monoclinic CuAgAl intermetallic (P2$_1$/m, monoclinic) / r2SCAN / d$_{NN}$(Cu–Cu): 2.62 Å / d$_{NN}$(Cu–Al): 2.63 Å / d$_{NN}$(Ag–Al): 2.65 Å
YIr2 (P63/mmc) / r2SCAN / L* (CIELAB colour): 83 / a* (CIELAB colour): 0.00 / b* value: 3 / C*: 3